Simulation summary

We ran BEEF-vdW on a neutral Ti-on-Co antisite in Ti2Ta2Co [I4/mmm] (25-atom cell) and found that its net spin moment of the cell is 0.001 μB and its largest spin moment on one atom is 0.000 μB.

When a gallium substitutional on silicon in a sheet of SiS2 (doped with 11.1% gallium) is calculated with r2SCAN+rVV10 (remark: doubtful), the net spin moment of the cell is 0.500 μB and the largest spin moment on one atom is 0.039 μB.

We ran DFT (PBEsol) on a rhenium substitutional on cobalt in Mn2CoAl [F-43m] (1 out of 8) (remark: doubtful) and found that its net spin moment of the cell is 14.03 μB and its largest spin moment on one atom is 2.484 μB.

We ran HSEsol on a neutral vacancy on the barium sublattice (site 1 of 2) in Ba3Fe2BiO9 [P-3m1] (30-atom supercell) and found that its net spin moment of the cell is 13.93 μB and its largest spin moment on one atom is 3.436 μB.

We ran DFT (PBEsol) on an indium substitutional on calcium in LiCaAlN2 [P2_1/c] (1 out of 8) (remark: doubtful) and found that its net spin moment of the cell is 0.333 μB and its largest spin moment on one atom is 0.051 μB.

We ran LDA+SOC on an antimony substitutional on selenium (site 1 of 2) in Mg3Se2Te [Cc] (1 out of 16) and found that its net spin moment of the cell is 0.940 μB, its largest spin moment on one atom is 0.208 μB and its largest orbital moment on one atom, in size is 0.079 μB.

We ran BEEF-vdW on a neutral oxygen self-interstitial in BaMnS2O8 [P321] (36-atom supercell) and found that its net spin moment of the cell is 15 μB and its largest spin moment on one atom is 4.560 μB.

When a zirconium substitutional on yttrium in YInGeS4 [P2_1] (1 out of 4) is calculated with DFT (PBEsol) (remark: doubtful: the moment doesn't fit the electron count, so bands are partly filled on this k-mesh), the net spin moment of the cell is 0.698 μB and the largest spin moment on one atom is 0.238 μB.